We ran PET-OMAD-S (machine-learned potential) on STe2Zn3 in P3m1 and found that its Hill shear modulus is 24.87 GPa, its Young's modulus E in the Hill approximation is 64.73 GPa, its c11 is 88.27 GPa, its c12 is 39.55 GPa, its c13 is 31.62 GPa and its c33 is 107.1 GPa.
When CuRhTi6 in I4/mmm is calculated with PET-MAD-S 1.6 (machine-learned potential), the Hill shear modulus is 48.86 GPa, the Young's modulus E in the Hill approximation is 129.0 GPa, the c11 is 180.4 GPa, the c12 is 89.45 GPa, the c13 is 104.0 GPa and the c33 is 129.9 GPa.
When LuPd4 in I4/m is calculated with PET-OMAD-S (machine-learned potential), the Hill shear modulus is 50.90 GPa, the Young's modulus E in the Hill approximation is 136.9 GPa, the c11 is 209.8 GPa, the c12 is 114.6 GPa, the c13 is 123.3 GPa and the c33 is 184.5 GPa.
We ran PET-OMat-S (machine-learned potential) on Co2MnPd9 in P4/mmm and found that its Hill shear modulus is 59.92 GPa, its Young's modulus E in the Hill approximation is 158.6 GPa, its c11 is 196.3 GPa, its c12 is 128.0 GPa, its c13 is 126.4 GPa and its c33 is 194.9 GPa.